Within ωB97M-V//r2SCAN+rVV10, AlMe3 adsorbed on β-Si3N4(0001) with 6.0 Si-H and 6.0 NH per nm² (coverage 0.67 per nm², intact) (remark: not checked against measurements) is found to have an adsorption energy referenced to ½ (AlMe3)2 of -0.58 eV.